hybrid DFT (HSE06) run on Ba2AuBi (I4/mmm) finished: theoretical least direct gap = 0.71 eV
DFT (r2SCAN) run on Cs2Ti3Te6 (P-31m) (remark: the magnetic order is undecided) finished: net magnetic moment = 0.18 μB/atom
the RPA on the volume (on PBEsol's orbitals) run on Cs4Sn2S5 (Cm) finished: volume by the RPA = 38.00 Å³ per atom
r2SCAN+U run on manganous iodide (Pnnm) finished: volume = 35.2 Å³/atom